First-principles data

crystal & system & method & remark & result \\
\hline
surface reaction MoO_ad → Mo_ad + O_ad on C/Mo(110) (C precoverage 7.1 atoms nm⁻²) & supercell area of 1.12 nm² & optB88-vdW//rev-vdW-DF2 & the same calculation in rev-vdW-DF2 missed its lab check on clean surfaces' barriers; the surface itself rearranges; the layer rearranges into a lower form than its reference; the layer has a lower arrangement that the search missed; the layer rearranges into a higher form than its reference, and a lower one may exist; the search may have missed a lower arrangement of the layer; may include a further rebuilding of the surface; only an estimate, as no saddle converged & reverse activation energy relative to the separately adsorbed products 0.96 eV \\
anation of [Ga(H2O)6]³⁺ by C2H2N3⁻ in aqueous medium to yield [Ga(C2H3N3)(OH)(H2O)4]²⁺ and H2O & ligand, in any protonation state: 1,2,4-triazole & ωB97M-V/SMD//B3LYP-D4 with 12 explicit outer waters & this method missed its lab check; the method's mean absolute error on like measurements is 1.8 log units & log10 of the stability constant at 25 °C 8.5; standard-state reaction Gibbs free energy (25 °C) -48.8 kJ mol⁻¹ \\